Simulation summary

Calculations on La2Ba2O2S3 [#12] (at the lattice parameters of Sr2La2O2S3) with r2SCAN yield a computed band-gap energy of 2.6 eV.
With MS-PBEl, we obtain for TiIn2CaO6 [#146] a computed band-gap energy of 2.9 eV.
With revTPSS, we obtain for Ru2MoW3 [#65] a computed band-gap energy of 0.0 eV.
With r2SCAN, we obtain for ScS2 [#12] a computed band-gap energy of 1.7 eV.
Calculations on IrLaPoO6 [#149] with MGGAC yield a computed band-gap energy of 0.7 eV.
With HSE06, we obtain for BiLuSr2O6 [#12] a computed band-gap energy of 3.6 eV.
With DD-r2SCANH, we obtain for IrPbNaH6 [#156] a computed band-gap energy of 3.5 eV.
With LDA, we obtain for Si3GeO8 [P1] a computed band-gap energy of 4.8 eV.
With HSE06+D3(BJ), we obtain for Hf2PtSe3STe2 [Cm] a computed band-gap energy of 0.7 eV.
With HISS+SOC, we obtain for Cd2SnTl2Te4 [#12] (at the lattice parameters of Tl2SnZn2Te4) a computed band-gap energy of 0.7 eV.
With rev-vdW-DF2, we obtain for GeH (germanium monohydride) [#166] a computed band-gap energy of 0.7 eV.
Calculations on Tl2SnZn2Te4 [C2/m] (on the lattice of Cs2SnZn2Te4) with HISS yield a computed band-gap energy of 1.3 eV.
With BEEF-vdW, we obtain for Co6Rh3Pd [#38] a computed band-gap energy of 0.0 eV.
With vdW-DF3-opt2, we obtain for AlGa3N4 [#156] (+2.4% biaxial strain parallel to (0001)) a computed band-gap energy of 1.9 eV. When Al0.25Ga0.75N (alloy, amorphous) is measured, the optical gap is 4.1 eV (film, from transmission cutoff near 300 nm, UV-visible transmission).
With HSE06, we obtain for Pt2Te [P63/mmc] (+4.5% uniaxial strain along [1-100]) a computed band-gap energy of 0.0 eV.
With LDA, we obtain for Ga2Al2TeSSe4 [#6] a computed band-gap energy of 0.5 eV.
With HSE06, we obtain for AgCuSn [Cc] a computed band-gap energy of 0.0 eV.
Calculations on Al2Cu2NiPtTi2 [#115] with LDA yield a computed band-gap energy of 0.0 eV.
Calculations on SiSn [P63mc] with HSE06 yield a computed band-gap energy of 0.9 eV.
Calculations on Na2MgHgF6 [R3] (-0.5% uniaxial strain along [1-100]) with HSE06 yield a computed band-gap energy of 5.0 eV.
Calculations on BiNa2Cs [#59] with HLE17 yield a computed band-gap energy of 0.6 eV.
With rSCAN, we obtain for Al4V2Hf [#139] a computed band-gap energy of 0.0 eV.
Calculations on Ca4Sr2TeSe2S3 [#5] with PBEsol yield a computed band-gap energy of 1.8 eV.
With HSE06, we obtain for Hg6S3SeTe2 [C2/m] a computed band-gap energy of 0.0 eV.
Calculations on Cs4H4SeS3 [#8] with r2SCAN yield a computed band-gap energy of 3.5 eV.
With optB88-vdW, we obtain for Al4AuPt [#123] a computed band-gap energy of 0.0 eV.
Calculations on Al4S4TeSe [#44] with HISS yield a computed band-gap energy of 3.8 eV.
With rev-vdW-DF2, we obtain for In4AsP2Te [#65] a computed band-gap energy of 0.0 eV.
With AM05, we obtain for stannite Cu2CdGeSe4 [I-42m] (+1.6% uniaxial strain along [100], other dimensions held) a computed band-gap energy of 0.0 eV. In the lab, unstrained Cu2CdGeSe4 (α, stannite type, I-42m) shows a band gap of 1.2 eV.
With B3PW91, we obtain for ZnMgSe2 [#31] (at the lattice parameters of MgCdSe2) a computed band-gap energy of 2.3 eV.
With LDA, we obtain for CSi3 [#160] a computed band-gap energy of 0.0 eV.
Calculations on Cu2ZnSiS2Te2 [C2] (+1.5% biaxial strain in the (001) plane, other dimensions held) with vdW-DF-cx yield a computed band-gap energy of 0.7 eV.